At the r2SCAN meta-GGA level, the (110) surface of ScAg8Zn2 in C2/m (4.0 Å film) shows a density of states within about 0.2 eV of the Fermi level of 0.478 states/eV per atom.
At the r²SCAN+rVV10 level, monoclinic Ni-In compound Ni7In3 in No. 12 shows a density of states within about 0.2 eV of the Fermi level of 0.750 states/eV per atom.
According to r2SCAN meta-GGA, the (10-10) surface of Ca3PdAl3Ge2 in P-62m (12.0 Å film) has a density of states within about 0.2 eV of the Fermi level of 0.514 states/eV per atom.
At the r2SCAN meta-GGA level, the (100) surface of orthorhombic SrAgAl2Si (strontium silver aluminum silicide) in No. 44 (4.2 Å thick) shows a density of states within about 0.2 eV of the Fermi level of 0.420 states/eV per atom.
According to PBEsol+D3(BJ), the hexagonal Cu-In compound Cu3In (0001) surface in No. 194 (10.7 Å thick) has a density of states within about 0.2 eV of the Fermi level of 0.358 states/eV per atom.
According to DFT (PBEsol), the (100) surface of TiNbSb in I4mm (7.0 Å film) has a density of states within about 0.2 eV of the Fermi level of 1.271 states/eV per atom.
At the r²SCAN+SOC level, the (010) surface of monoclinic RuBiAs (ruthenium bismuth arsenide) in No. 14 (9.7 Å thick) shows a density of states within about 0.2 eV of the Fermi level of 0.448 states/eV per atom.
According to DFT (PBEsol), the (100) surface of tetragonal CeNiSb2 (cerium nickel antimonide) in No. 129 (13.0 Å thick) has a density of states within about 0.2 eV of the Fermi level of 1.741 states/eV per atom.
According to DFT (PBEsol), a (100) slab of LaPdSb2 (lanthanum palladium antimonide) (approximately 9 Å thick, with Bi on the outermost Sb sites) has a density of states within about 0.2 eV of the Fermi level of 0.636 states/eV per atom.
At the HSE06+D3(BJ) level, monoclinic Ta2CrS5Se in No. 8 shows a density of states within about 0.2 eV of the Fermi level of 0.223 states/eV per atom, a spin polarisation near the Fermi level of -100 % and a largest spin moment on one atom of 2.634 μB.
According to HISS, the tetragonal Ca-Y compound Ca3Y (001) surface in No. 129 (21.5 Å thick) has a density of states within about 0.2 eV of the Fermi level of 0.901 states/eV per atom.
According to HSE06 hybrid DFT, the monoclinic Sc5NO5 (100) surface in No. 12 (9.4 Å thick) has a density of states within about 0.2 eV of the Fermi level of 0.255 states/eV per atom.